Calculated properties

crystal, case, functional, remark, net s spin on the atom (in its PAW sphere) [electrons]
amorphous InGaZnO4 (cooled at 270 K/ps), "H atom (neighbours Zn at 1.75 Å (which has 3 O), In at 1.88 Å (4 O); nearest O at 2.65 and 2.68 Å) at an O vacancy holding one H (charge 0; as H on metal; the missing O was bonded to 2 In and 1 Zn; nearest metals In at 2.0 Å, Zn at 2.1 Å, In at 2.6 Å, Ga at 3.2 Å and Ga at 3.3 Å)", r2SCAN, a learned potential made the glass; it may ionize in a larger cell; this form is never the stable one in HSE06, 0.003